{"compound": "AuAl2", "space_group": "Fm-3m", "system": "interstitial N, most stable site, N next to 4 Al and 1 Au", "method": "r2SCAN", "shortest N-Al distance [Å]": 2.00, "shortest N-Au distance [Å]": 2.21, "distance of N from the nearest ideal Au site [Å]": 1.64}
{"compound": "the aqueous cleavage of the B-O bond of [B(OH)F2-OSiH3]⁻ (a cluster model of borosilicate glass) by H3PO4", "system": "3 further explicit waters, etchant at 1 mol/L, dissociative path", "method": "LC-ωPBE-D3(BJ)/SMD//B3LYP-D4", "remark": "this method missed its lab check; rough, as its top isn't a saddle", "Gibbs energy barrier at 25 °C (largest rise from the reactants or any minimum reached first) [kJ/mol]": 66.4, "log10 of the Eyring rate per bond in s⁻¹ (25 °C, 1 mol/L of etchant)": 1.2}
{"compound": "gaseous BMeI2", "system": "name: diiodo(methyl)borane", "method": "CCSD(T)//ωB97X-D3(BJ)", "vertical ionization energy [eV]": 9.30}
{"compound": "gas-phase dissociation MoO2Cl(OtBu)⁻ → MoO2(OtBu) + Cl⁻", "method": "ωB97M-V//ωB97X-D3(BJ)", "remark": "not checked against measurements", "dissociation energy at 0 K [eV]": 2.67}
{"compound": "a-InGaZnO4", "system": "O atom (bonded to 1 In, 1 Ga and 1 Zn; 2.82 Å from the defect) at an O vacancy (charge +2; the missing O was bonded to 2 Ga and 1 Zn; nearest metals Zn at 1.8 Å, Ga at 2.2 Å, Ga at 2.3 Å, Zn at 2.9 Å and Zn at 3.4 Å)", "method": "r2SCAN", "remark": "such values missed their lab check; a learned potential made the glass", "quadrupole coupling C_Q of ¹⁷O [MHz]": 4.25, "field-gradient asymmetry η": 0.24}
{"compound": "amorphous HfO2 film surface with an areal OH density of 6.7/nm²", "system": "reaction OH* + AcOH → OAc* + H2O (AcOH = acetic acid), cell footprint 1.19 nm²", "method": "optB88-vdW//r2SCAN+rVV10", "remark": "not checked against measurements; one patch of a glass that a learned potential made", "reaction energy (from the separated reactants to the adsorbed products) [eV]": -1.09, "reaction energy (from the separated reactants to the separated products) [eV]": -0.63, "desorption energy of the gaseous product [eV]": 0.46}
{"compound": "Cu-doped Ru(0001) (one substitutional Cu in the topmost layer)", "method": "r2SCAN+rVV10 on rescaled rev-vdW-DF2 geometries", "remark": "the same calculation in rev-vdW-DF2 missed its lab check on pure metals", "substitution energy (Cu taken from solid Cu, Ru returned to solid Ru) [eV]": 0.04, "segregation energy (from the like site 4.2 Å deep, negative if this site is favored) [eV]": -0.79}
{"compound": "amorphous oxide with a metal composition of In:Ga:Zn = 1:3:2", "system": "O atom (bonded to 1 In, 1 Ga and 1 Zn; 3.26 Å from the defect) at interstitial H (charge -1; as H on metal; nearest metals Zn at 1.7 Å, Zn at 2.1 Å, Ga at 2.5 Å, In at 3.2 Å and Zn at 3.4 Å)", "method": "LAK on r2SCAN geometries", "remark": "such values missed their lab check; a learned potential made the glass; usually not the lowest form at this charge", "quadrupole coupling C_Q of ¹⁷O [MHz]": 5.28}
{"compound": "rock salt GaN with Y on 16.7% of the cation sites", "system": "stress-free, one quasi-random Ga40Y8N48 cell", "method": "HSE06 on r2SCAN+rVV10 geometries", "remark": "the same calculation in r2SCAN+rVV10 missed its lab check", "energy relative to the wurtzite phase [meV per formula unit]": 678.5}
{"compound": "alpha-quartz SiO2", "space_group": "P3221", "system": "Ge on Si's site next to P on Si's site, charge 0, spin 1/2, about C1 symmetry, nucleus: Ge with 4 O at 1.78 to 2.12 Å, part of the defect and with the most spin", "method": "HSE06", "remark": "this charge is never the stable one; the isotropic part lacks core polarization", "principal ⁷³Ge hyperfine value (smallest in size) [MHz]": -861, "principal ⁷³Ge hyperfine value (middle in size) [MHz]": -863, "principal ⁷³Ge hyperfine value (largest in size) [MHz]": -909}
{"compound": "perovskite SrTiO3 with 3 Ba for Sr in 4 formula units", "system": "lowest arrangement found, (001) film at +1% biaxial strain, space group Pmm2", "method": "LDA", "remark": "not checked against measurements; for one orientation of the dopants", "strain energy relative to the stress-free cell [meV per formula unit]": 6.4, "mean in-plane stress (positive if tensile) [GPa]": 1.9}
{"compound": "AlN(10-10) slab with a single H adsorbed on every top-layer N and a single NH2 on every top-layer Al", "system": "band of the C-H stretch of CH3 bonded to N (the highest in wavenumber of 3 such; 3 modes per cell) at the reacting site after the step N-H* + Hf(NMe2)4 → N-Hf(NMe2)3* + HNMe2, cell covering 0.9 square nanometres", "method": "rev-vdW-DF2", "remark": "not checked against measurements; the product may have lower forms", "infrared intensity (per cell, field normal to the surface) [km/mol]": 2.8}
{"compound": "homogeneous gas reaction in which Si(CH3)4 and Si2H6 swap ligands to yield SiH(CH3)3 and CH3SiH2SiH3", "method": "PBE0-D3(BJ)//ωB97X-D3(BJ)", "remark": "not checked against measurements", "activation enthalpy at 298 K (from separated reactants, singlet path) [kJ/mol]": 277.0}
{"compound": "gas-phase electron-impact dissociative ionization e + W(C6H6)(CO)3 → W(CO)3⁺ + C6H6 + 2e", "method": "ωB97M-V//ωB97X-D3(BJ)", "remark": "not checked against measurements", "thermochemical threshold energy at 0 K [eV]": 11.19}
{"compound": "the reaction H2* → 2 H* on Rh(111) precovered with 2.5 (EtCp) per nm²", "system": "1.57 nm² cell", "method": "RPBE//rev-vdW-DF2", "remark": "an adsorbed state may be short-lived; it may split as it lands; the reactant is unbound in this method, so this means little", "activation barrier from the adsorbed reactant [eV]": 0.19}
{"compound": "atomic H adsorbed on hydroxylated monoclinic ZrO2(-111), with 2.3 terminal OH, 2.3 bridging OH and 2.3 H2O per nm²", "system": "coverage of 0.75 nm⁻²", "method": "RPBE-D3//r2SCAN+rVV10", "remark": "not checked against measurements", "adsorption energy (negative if bound) [eV]": -0.74, "adsorption energy (against half a free H2 molecule) [eV]": 1.55}
{"compound": "InP", "space_group": "F-43m", "system": "Sn on In's site at the intrinsic stacking fault on (111), charge +1", "method": "r2SCAN (VASP)", "Bader charge of Sn (on the site nearest the fault plane) [e]": 1.0, "shortest Sn-P distance (on the site nearest the fault plane) [Å]": 2.540, "displacement of Sn off its site (on the site nearest the fault plane) [Å]": 0.00, "Bader charge of Sn (far from the fault) [e]": 1.0, "shortest Sn-P distance (far from the fault) [Å]": 2.541, "displacement of Sn off its site (far from the fault) [Å]": 0.00}
{"compound": "SiClOH* → SiOH* + Cl* on the Si-terminated tetragonal WSi2(112) surface", "method": "harmonic transition-state theory on rev-vdW-DF2", "remark": "this method missed its lab check on barriers", "log10 of the forward rate constant in s⁻¹ (200 °C)": 9.3, "log10 of the forward rate constant in s⁻¹ (300 °C)": 9.9, "log10 of the forward rate constant in s⁻¹ (400 °C)": 10.3}
{"compound": "overlayer of CHC on Al-terminated Al3Ti(110)", "system": "1.4 nm² of surface per periodic cell", "method": "RPBE//rev-vdW-DF2", "remark": "not checked against measurements; the surface itself rearranges; may be far too high, as forms that rebuild the surface were set aside", "mean formation energy per adsorbate (8.6 per nm², against CH4(g) and H2(g)) [eV]": 3.90, "mean formation energy per adsorbate (11.4 per nm², against CH4(g) and H2(g)) [eV]": 4.07}
{"compound": "bare tungsten(110)", "system": "reaction W(CO)6 → W(CO)5* + CO*, 1.13 nm² slab cell, gas phase at 10 Pa", "method": "transition-state theory on optB88-vdW//r2SCAN+rVV10", "remark": "r2SCAN+rVV10 missed its lab check on sticking probabilities; a lower path may exist; other bonds change too; the adsorbed molecule has a nearly broken bond", "log10 of the net rate per site in s⁻¹, ignoring competing reactions (150 °C)": 4.1, "log10 of the net rate per site in s⁻¹, ignoring competing reactions (250 °C)": 4.0, "log10 of the net rate per site in s⁻¹, ignoring competing reactions (350 °C)": 3.6, "log10 of the net rate per site in s⁻¹, ignoring competing reactions (450 °C)": 3.2}
{"compound": "gas-phase reaction GaBr3(PMe3) → GaBr3 + PMe3", "method": "r2SCAN-D4//PBE0-D3(BJ)", "remark": "this method missed its lab check", "bond dissociation enthalpy at 298 K [kJ/mol]": 149.0}
{"compound": "fluorinated monoclinic HfO2(-111) surface at a F coverage of 18.3 nm⁻²", "system": "reaction Hf(HCOO)3* + F* → Hf vacancy + HfF(HCOO)3(g) at a top Hf atom (originally bonded to already come out onto the surface, 6.3 Å from its site, and has 6 F), rebuilt surface, 1.31 nm² simulation cell", "method": "HSE06-D3(BJ)//r2SCAN+rVV10", "remark": "not checked against measurements; the surface has many rebuilt forms, and lower ones may exist; the surface is metastable, as it has a lower form", "desorption energy of the etch product [eV]": 3.81}
{"compound": "bare copper(111)", "system": "reaction Ru(chd)(CO)3 → Ru(CO)3* + chd* (Ru(chd)(CO)3 = tricarbonyl(1,3-cyclohexadiene)ruthenium), cell footprint 0.88 nm²", "method": "RPBE//r2SCAN+rVV10", "remark": "not checked against measurements", "reaction energy (from the separated reactants to the adsorbed products, with the surface annealed) [eV]": 1.09}
{"compound": "TaF4 adspecies on the Al termination of Al3Ta(110)", "method": "rev-vdW-DF2", "shortest bond from adsorbate Ta to surface Ta [Å]": 2.60, "shortest bond from adsorbate Ta to surface Al [Å]": 2.95, "shortest bond from adsorbate F to surface Al [Å]": 1.98, "Ta-F bond length within the adsorbate [Å]": 2.03}